Calculated properties

Cu2PdWSe4 (P-42m) (temperature: 300, bands: hse06, carriers: electrons, doping: 19) was studied in strained cells' stresses (r2SCAN), where its longitudinal modulus M passed to AMSET equals 73 GPa. Rb2PtTe2 (Immm) (temperature: 300, bands: hse06, carriers: holes, doping: 19) was studied in strained cells' stresses (r2SCAN+rVV10), where its longitudinal modulus M passed to AMSET equals 41 GPa. ZnBe4Se5 (I-4m2) (temperature: 300, bands: hse06, carriers: holes, doping: 19) was studied in strained cells' stresses (r2SCAN), where its longitudinal modulus M passed to AMSET equals 142 GPa. demicheleite-(Cl) (BiSCl) (Pnma) (temperature: 300, bands: hse06, carriers: electrons, doping: 19) was studied in strained cells' stresses (r2SCAN+D4), where its longitudinal modulus M passed to AMSET equals 37 GPa. Within strained cells' stresses (r2SCAN), spinel ZnGa2O4 (Fd-3m) (temperature: 300, bands: hse06, carriers: holes, doping: 19) is found to have a longitudinal modulus M passed to AMSET of 314 GPa. Within strained cells' stresses (PBEsol), LiSmSe2 (P3m1) (temperature: 300, carriers: holes, doping: 19) is found to have a longitudinal modulus M passed to AMSET of 52 GPa. Within strained cells' stresses (PBEsol), Tm2O2Se (P-3m1) (temperature: 300, carriers: holes, doping: 19) is found to have a longitudinal modulus M passed to AMSET of 226 GPa. Within strained cells' stresses (r2SCAN+rVV10), 3R-ZrCl2 (temperature: 600, carriers: holes, doping: 20) is found to have a longitudinal modulus M passed to AMSET of 74 GPa. Within strained cells' stresses (r2SCAN+rVV10), Cs2TlBiBr6 (P21/c) (temperature: 300, bands: hse06, carriers: holes, doping: 19) is found to have a longitudinal modulus M passed to AMSET of 23 GPa. Within strained cells' stresses (r2SCAN+rVV10), HgBeGeSe4 (I-4) is found to have a longitudinal modulus M passed to AMSET of 79 GPa. Within strained cells' stresses (r2SCAN), antifluorite Li2S (Fm-3m) is found to have a longitudinal modulus M passed to AMSET of 89 GPa. YBiBr6 (P312) (temperature: 300, bands: hse06, carriers: holes, doping: 19) was studied in strained cells' stresses (r2SCAN), where its longitudinal modulus M passed to AMSET equals 11 GPa. Within strained cells' stresses (r2SCAN), ordered LiRhSe1.5S0.5 (P3m1) (temperature: 300, bands: hse06, carriers: holes, doping: 19) is found to have a longitudinal modulus M passed to AMSET of 114 GPa. Within strained cells' stresses (r2SCAN), Pb2InTaO6 (R3) (temperature: 300, bands: hse06, carriers: holes, doping: 19) is found to have a longitudinal modulus M passed to AMSET of 189 GPa. RbSmSe2 (R-3m) was studied in strained cells' stresses (PBEsol), where its longitudinal modulus M passed to AMSET equals 69 GPa. ordered Sn0.5Ge0.5Te (R3m) (temperature: 600, bands: hse06, carriers: holes, doping: 19) was studied in strained cells' stresses (r2SCAN+rVV10), where its longitudinal modulus M passed to AMSET equals 68 GPa.